Computed values

SiO2 on Si(110) (model 2), Si dangling bond (backed by three Si, a centre of the Pb family) near the interface, 1.2 Å into the Si from interface 1
functional: TASK
remark: one site in one model; one charge is only metastable; the same calculation in HSE06 failed its lab check
(+1/0) charge transition level above the Si VBM: -0.16 eV